{"compound": "bismuth palladium telluride BiPd₄Te₃", "space_group": "P-6m2", "method": "r2SCAN meta-GGA", "energy of formation [eV per atom]": -0.35}